DFT results

compound & space group & system & functional & DOS within ~0.2 eV of E$_{F}$ [states/eV per atom] \\
\hline
Zr2Rh2In & P4/mbm & (100) surface, 7.5 Å film & optB88-vdW & 0.669 \\